First-principles data

Crystal & Space group & System & Functional & Remark & Result \\
\hline
Hf$_{5}$In intermetallic & #123 & neutral He interstitial ($\mathrm{He_{i}}$), 24-atom cell & r2SCAN & - & max. displacement of host atoms 0.187 Å \\
Sc4SnGeN & Cmcm & - & PBEsol & - & enthalpy of formation -1.14 eV atom⁻¹ \\
C14 Laves phase LuRe$_{2}$ (10$\bar{1}$0) surface & - & 9.2 Å film & HSEsol & - & calculated band gap 0.00 eV \\
CoPd intermetallic & #166 & (10$\bar{1}$1) surface plane, 9.1 Å film & MEAM (force field) & - & surface energy σ 1.91 J/m² \\
Ni$_{5}$GaBi intermetallic & #123 & Sn on the Bi site ($\mathrm{Sn_{Bi}}$), 1 in 4 & PBEsol & - & mean density of states in a window of roughly ±0.4 eV centred on E$_{F}$ 0.795 states/eV per atom \\
Rh$_{3}$Sn intermetallic & #139 & (100) surface plane, 5.9 Å film & r²SCAN+rVV10 & - & workfunction 4.78 eV \\
Sc$_{3}$RuAg$_{2}$ intermetallic & - & film, in (110) orientation,, about 9 Å thick (on the ordered crystal's own axes), with Cd for the outermost Ag & PBEsol & - & average nearest-neighbor distance ⟨d$_{NN}$⟩ 2.786 Å; thickness between the outermost atoms 7.069 Å; first-neighbor distance from a substitutional site to the film's host atoms 2.939 Å \\
Ta2Ge & I4/mcm & neutral N interstitial, 24-atom cell & rVV10 & - & mean density of states in a window of roughly ±0.4 eV centred on E$_{F}$ 0.586 states/eV per atom \\
L12 TiIr$_{3}$ & - & Ag on the Ti site ($\mathrm{Ag_{Ti}}$), 1 in 8 & r2SCAN & - & mean density of states in a window of roughly ±0.4 eV centred on E$_{F}$ 0.795 states/eV per atom \\
WMo$_{2}$AlN$_{4}$ (tungsten molybdenum aluminum nitride) & #156 & neutral H interstitial ($\mathrm{H_{i}}$), 32-atom cell & r²SCAN+SOC & - & mean density of states in a window of roughly ±0.4 eV centred on E$_{F}$ 0.472 states/eV per atom \\
OsTlOCl4 & C2/m & - & SevenNet-0 (machine-learned potential) & doubtful: it includes the strain energy of another functional's geometry & enthalpy of formation -0.88 eV atom⁻¹ \\
CdO & Fm-3m & Lu substituting for Cd, 6.25% Lu & LDA & - & mean density of states in a window of roughly ±0.4 eV centred on E$_{F}$ 0.041 states/eV per atom \\